DFT results

compound & space group & functional & result \\
\hline
F$_{4}$NaNi & Immm, no. 71 & r2SCAN+U & formation energy from the elements -2.3 eV atom⁻¹ \\
CuLi$_{2}$Se$_{4}$Ta & P-42m, no. 111 & r2SCAN & r2SCAN electronic dielectric constant 4.21 \\
As$_{2}$CsNa$_{5}$ & Immm, no. 71 & HSE06 & calculated energy band gap 0.5 eV \\
PdPt$_{2}$S$_{6}$ & P-31m, no. 162 & HSE06 & calculated smallest direct gap 0.64 eV \\